Computed values

According to PBE+D2, H1 Li1 in R-3m (-2.4% biaxial strain in the (111) plane) has a calculated maximum bandgap in the neighbourhood of the Fermi energy of 2.947 eV and a calculated HOMO-LUMO gap of 2.947 eV.

At the SevenNet-0 (machine-learned potential) level, Zn4SO3 in P-43m shows a cell volume per atom of 14.1 Å³ per atom.